First-principles data

## amorphous HfO2 with 6.7 F per nm², surface Hf atom (bonded to 5 O and F, and to N of the adsorbate; 3.4 Å below the adsorbate-free surface's top heavy atom) beside intact adsorbed trisilylamine, coverage 0.84 per nm²
HSE06 ΔSCF on r2SCAN+rVV10 geometries results
remark: its lab check passed, but had no case like this; one small patch, and a learned potential made the glass; the surface is metastable, as it has a lower form; its calibration, in a metal, may not carry over; less sure for a transition metal in a compound
binding energy E_b of the hafnium 4f7/2 level with respect to the vacuum level of the surface without adsorbates (calibrated to one measured line): 22.39 eV